Calculated properties

Task: estimate the PET-OMat-S (machine-learned potential) result for InAl$_2$GaSb$_3$As in Pm, #6.
Answer: formation energy -0.15 eV/atom

Q: What does AM05 give for SrCd$_3$Ga$_2$ in P6/mmm, #191?
A: The lowest optical phonon at the zone centre (negative if imaginary) is 42.11 cm⁻¹.